First-principles data

[r2SCAN with semicore states] amorphous InGaZnO4, 24 In atoms, defect-free, quenched sample 4 (remark: such values missed their lab check, which had only other elements; a learned potential made the glass): mean size of the quadrupole coupling C_Q of ¹¹⁵In (over all) = 204 MHz, mean size of the quadrupole coupling C_Q of ¹¹⁵In (over the 12 bonded to 5 O) = 234 MHz, mean size of the quadrupole coupling C_Q of ¹¹⁵In (over the 10 bonded to 6 O) = 169 MHz
[rev-vdW-DF2] the reaction Si2H6* + Cl* → SiH3SiH2* + HCl* on Si-terminated tetragonal MoSi2(112): Si-H distance in the transition state (breaking bond) = 1.79 Å, H-Cl distance in the transition state (forming bond) = 1.69 Å, magnitude of the transition state's imaginary frequency (rigid slab) = 792 cm-1, net Bader charge on the adsorbate in the transition state = -0.40 e, zero-point correction to the forward barrier = -0.10 eV
[transition-state theory on HSE06-D3(BJ)//r2SCAN+rVV10] amorphous Ta₂O₅ with 4.7×10¹⁴ OH/cm², reaction [C4H9S]* + Ru(EtCp)2 → EtCp* + [C4H9S]Ru(EtCp) (Ru(EtCp)2 = bis(ethylcyclopentadienyl)ruthenium) at a full inhibitor layer of butanethiol (bound by BuSH + OH* → C4H9S* + H2O; 3.1 per nm²), less one molecule per cell,, 1.27 nm² supercell, gas pressure 10 Pa (remark: not checked against measurements; from a constrained structure, not a true saddle; one patch of a glass that a learned potential made; the products lie above the transition state; the slab has a lower form; with estimated vibrations): log10 of the rate constant of the reaction from the adsorbed state in s⁻¹ (250 °C) = -12.3
[r2SCAN-D4/SMD//B3LYP-D4] wet-etch reaction in which aqueous NH₂O⁻ breaks the Si-Si bond of silicon modeled as a SiH(SiH₃)₂-SiH₃ cluster, associative attack at 1 molar etchant, with 3 more water molecules included explicitly (remark: this method missed its lab check): Gibbs energy barrier at 25 °C (largest rise from the reactants or any minimum reached first) = 71.7 kJ/mol, log10 of the Eyring rate per bond in s⁻¹ (25 °C, 1 mol/L of etchant) = 0.2
[r2SCAN-D4/SMD//B3LYP-D4] rupture of the silicon–oxygen bond of the low-k organosilicate model compound Si(CH₃)(OH)₂-OSiH₃ by NH₃ in an aqueous medium, associative attack at 1 molar etchant, with 3 more water molecules included explicitly (remark: this method missed its lab check): Gibbs energy barrier at 25 °C (largest rise from the reactants or any minimum reached first) = 100.4 kJ/mol, log10 of the Eyring rate per bond in s⁻¹ (25 °C, 1 mol/L of etchant) = -4.8
[HSE06 + one-dimensional multiphonon theory] wurtzite GaN (space group P6₃mc), Ge substituting for Ga neighboring an interstitial H atom, total magnetic moment 1 μB for q = +1 and 0 μB for q = 0, metastable configuration at q = +1 (remark: one charge is never the lowest (negative U); the pair isn't bound at some charges; such values missed their lab check badly, and real capture can be far faster): direct multiphonon capture cross-section at 150 K (hole capture at charge 0) = 7.8e-17 cm², direct multiphonon capture cross-section at 450 K (hole capture at charge 0) = 5.4e-17 cm², direct multiphonon capture coefficient at 300 K (hole capture at charge 0) = 6.1e-10 cm³/s, activation energy of the capture cross-section near 300 K (hole capture at charge 0) = -0.01 eV
[ωB97M-V/SMD//B3LYP-D4] reaction H₃PO₄ + InCl₂(NH₂)(H₂O) → NH₃ + P(O)(OH)₂(OInCl₂(H₂O)) in water, 1 M undissociated species in pure water, implicit solvent only (remark: checked against only a few measurements): Gibbs energy of reaction at 25 °C = 3.3 kJ/mol, electronic energy of reaction = -8.7 kJ/mol
[ωB97M-V//r2SCAN+rVV10] amorphous SiO₂ with 4.1×10¹⁴ OH/cm², reaction Si(nBu)(OH)3 → C4H11O3Si* + H* (by O-H scission, opening one of the surface's Si-O bonds; Si(nBu)(OH)3 = butyltrihydroxysilane), A = 1.45 nm² per cell (remark: r2SCAN+rVV10 missed its lab check on barriers; one patch of a glass that a learned potential made; the slab has a lower form): activation barrier (from the adsorbed state) = 0.99 eV, transition-state energy (relative to the separated reactants) = -0.39 eV
[rev-vdW-DF2] free-standing 2H-WS₂ monolayer with Pd at the W site (remark: not checked against measurements): formation energy when neutral (from fcc Pd and bcc W) = 4.78 eV
[CCSD(T)//PBE0-D3(BJ)] gas-phase reaction GaH3 → GaH + H2 (remark: not checked against measurements): reaction enthalpy at 298 K = 64.3 kJ/mol
[LAK + Boltzmann transport with a constant mean free path] Pd₅B₂ (space group C2/c), relaxed using the r2SCAN functional, b the shortest axis and a the longest (remark: the same calculation in r2SCAN missed its lab check): apparent carrier density from the size of the mean Hall coefficient at 295 K = 6.73 ×10²² cm⁻³, Hall mobility at 295 K per nm of mean free path = 0.617 cm²/(V s)
[PBEsol] fcc-Cu(111)/rs-TiN(111)/fcc-Cu(111) with an N-terminated, 3-atomic-layer TiN film, bottom-to-top order, 13:9:13 commensurate interface supercell (surface cells per layer), max. strain 1%, layer-to-layer twist of close-packed rows 14°, then 14°, top and bottom electrodes aligned (remark: the same calculation in r2SCAN missed its lab check; an idealized interface): work of adhesion (between the TiN and the upper Cu) = 3.61 J/m²
[rev-vdW-DF2//r2SCAN+rVV10] amorphous HfO2 with 6.7 OH per nm², reaction O-H* + HfI4 → O-HfI3* + HI at a full inhibitor layer of bis(dimethylamino)dimethylsilane (bound by SiMe2(NMe2)2 + H* → SiC4H12N* + C2H7N; 1.7 per nm²), 1.19 nm² cell (remark: not checked against measurements; an unconfirmed saddle; one patch of a glass that a learned potential made; other bonds change too): transition-state energy (relative to the separated reactants) = -0.62 eV, shift of the transition-state energy by the inhibitor (inhibited less uninhibited surface, each at its best site) = 1.11 eV
[r2SCAN+rVV10//rev-vdW-DF2] decomposition of surface-bound MoOCl₄ to surface-bound MoOCl₃ and Cl on Mo(110) with 5.3 coadsorbed O atoms per nm², in-plane cell area 1.12 nm² (remark: this method puts whole depositions too far uphill; the layer rearranges into a higher form than its reference, and a lower one may exist; an adsorbed state may be short-lived; it may split as it lands): reaction energy (each species adsorbed separately) = -0.93 eV
[r2SCAN] amorphous Ga-Zn oxide (Ga:Zn = 1:5), O atom (bonded to 3 Zn; 3.25 Å from the defect) at an O vacancy holding two H (charge 0; as two H on metals; the missing O was bonded to 4 Zn; nearest metals Zn at 1.7 Å, Zn at 1.8 Å, Zn at 2.8 Å, Zn at 2.9 Å and Zn at 3.7 Å) (remark: such values missed their lab check; a learned potential made the glass): quadrupole coupling C_Q of ¹⁷O = 4.61 MHz, field-gradient asymmetry η = 0.69
[r2SCAN+rVV10] Si(100)-(2×1) passivated with one F per dimer atom (two per dimer), etch step (*Si)SiF3 → *SiF + SiF2(g) (SiF2 leaving; once the site has reacted with 2 F2; Ge in place of one of the site's Si neighbours), surface area of 1.18 nm² per cell (remark: this method missed its lab check on barriers): activation barrier = 2.32 eV, reverse barrier (from an intermediate) = 0.08 eV, overall barrier (largest rise from any state to a later one, desorption included) = 2.70 eV
[ωB97M-V/SMD//B3LYP-D4 with no outer waters] binding of the C₂H₃O₂⁻ anion to [Pb(H₂O)₆]²⁺ yielding [Pb(C₂H₃O₂)(H₂O)₃]⁺ + 3 H₂O in water, ligand, in any protonation state: acetate (remark: this method missed its lab check; the method's mean absolute error on like measurements is 8.1 log units): log10 of the binding constant at 25 °C = 9.8, standard Gibbs energy of reaction at 25 °C = -55.7 kJ/mol
[HSE06 on r2SCAN+rVV10 geometries] a free-standing (011) film of 3 cation layers cut from polar orthorhombic (Pca21) ZrO2, polar axis c, bare, faces named by its polarization as cut (remark: not checked against measurements; the film left that phase as it relaxed, and what it became depends on the search): excess energy per surface area (mean of both faces, relative to the crystal) = 1.299 J/m², energy relative to the bulk monoclinic (P21/c) phase = 1084.9 meV per cation, vacuum level at the polarization's positive face minus that at its negative face = -1.44 eV
[ωB97M-V/SMD//B3LYP-D4] Ge–O bond cleavage in Ge(OH)₃-OGeH₃ (a cluster model of GeO₂) by HCl in aqueous solution, 3 more waters included explicitly, 1 mol dm⁻³ etchant with its components already associated, proceeds associatively (remark: this method missed its lab check): electronic energy of the reactant complex relative to the separated reactants = -54.8 kJ/mol, electronic energy of the first transition state relative to the separated reactants (Ge-Cl forms and H transfer) = -45.9 kJ/mol, electronic energy of the intermediate relative to the separated reactants (adduct) = -53.7 kJ/mol, electronic energy of the second transition state relative to the separated reactants (Ge-O breaks) = -37.5 kJ/mol, electronic energy of the product complex relative to the separated reactants = -43.9 kJ/mol
[DD-RSH-CAM] ordered In₀.₁₂₅Al₀.₈₇₅N (space group Cm), interstitial Fe atom, atomically ordered alloy (remark: a lower state may be missing; this method missed its lab check on levels): zero phonon line (hole capture at charge +1) = 3.01 eV, relaxation energy (hole capture at charge +1) = 0.62 eV, emission peak if radiative (hole capture at charge +1) = 2.39 eV, emission width at 300 K (hole capture at charge +1) = 0.62 eV
[HSE06] Si DB with Si_2O backbonding near the HfSiO₄/Si(001) interface, 0.6 Å into the Si from interface 2, the lower (001) face of Si against HfSiO4, total charge 0, reaction: Si• + H2O → Si-OH + H (remark: one path at one site in one model; the bonds that change differ from those named; the released atom ends up bonded, not free; not checked against measurements): energy of the transition state relative to the neutral dangling bond alone and H2O in the gas = 0.44 eV
[r2SCAN-D4//ωB97X-D3(BJ)] the gas-phase dissociation SiCl(NH2)3 → SiCl(NH2)2 + NH2 (remark: not checked against measurements): bond dissociation energy at 0 K = 4.45 eV
[r2SCAN ΔSCF] gallium zinc oxide (amorphous, 1 Ga per 1 Zn), O atom (neighbours Ga at 1.83 Å (which has 5 O), Ga at 1.88 Å (5 O), Zn at 1.93 Å (5 O); 3.88 Å from the defect) at interstitial H (charge -1; as H on metal; nearest metals Zn at 1.6 Å, Ga at 2.2 Å, Ga at 2.4 Å, Ga at 2.9 Å and Ga at 3.0 Å) (remark: not checked against measurements; a learned potential made the glass; usually not the lowest form at this charge; without the cell's charged background, about 0.2 eV higher per unit of positive charge): core-level O 1s binding-energy shift (relative to its element's mean in the defect-free film) = -0.87 eV
[PBEsol] polar orthorhombic (Pca21) HfO₂ with Y on 6.25% of the cation sites and Nb on 6.25% of the cation sites, zero stress, one Hf₂₈Y₂Nb₂O₆₄ special quasirandom structure (SQS) (remark: not checked against measurements): mean optical permittivity = 5.23